At the r2SCAN meta-GGA level, the (001) facet of yttrium nickel phosphide (YNi4P2) (P42/mnm) (8.9 Å film) shows a surface energy σ of 1.9 J/m2.
At the GGA-PBEsol level, the (110) surface of Y4HfN5 (I4/m) (21.3 Å film) shows a surface energy σ of 1.8 J/m2.
According to PET-MAD-S 1.6 (machine-learned potential), the (010) facet of Ta3Al intermetallic (Cmcm) (9.5 Å film) has a surface energy σ of 2.6 J/m2.
At the MACE-MPA-0 (machine-learned potential) level, the (101) facet of Zr5Al3 intermetallic (I4/mcm) (12.0 Å film) shows a surface energy σ of 1.6 J/m2.
At the MS1 level, the (110) facet of dipotassium hexafluoronickelate (Fm-3m) (11.4 Å film) (remark: doubtful: it includes the strain energy of another functional's geometry) shows a surface energy σ of 0.2 J/m2.
According to HSE06 hybrid DFT, the (11-20) surface of Zr2AlC (R-3m) (9.9 Å film) (remark: doubtful: it includes the strain energy of another functional's geometry) has a surface energy σ of 2.3 J/m2.
At the DFT-LDA level, the (100) facet of zirconium palladium hydride (Zr2PdH2) (I4/mmm) (9.5 Å film) (remark: doubtful: it includes the strain energy of another functional's geometry) shows a surface energy σ of 2.0 J/m2.
According to PET-OMat-S (machine-learned potential), the (100) facet of Li2SrAsH (Cmcm) (8.4 Å film) has a surface energy σ of 0.6 J/m2.
At the vdW-DF3-opt1 level, the (11-20) facet of palladium gold telluride (Pd2AuTe6) (P-31m) (14.2 Å film) (remark: doubtful: it includes the strain energy of another functional's geometry) shows a surface energy σ of 0.6 J/m2.
According to GGA-PBEsol, the (001) facet of Sc2Ti2CBi2 (I4/mmm) (7.4 Å film) has a surface energy σ of 0.6 J/m2.
At the GGA-PBEsol level, the (100) surface of Mg3Y2Co2 (Cmmm) (9.3 Å film) shows a surface energy σ of 1.2 J/m2.
At the BEEF-vdW level, the (110) facet of Co3CuAl4 intermetallic (P4/mmm) (8.0 Å film) (remark: doubtful: it includes the strain energy of another functional's geometry) shows a surface energy σ of 2.0 J/m2.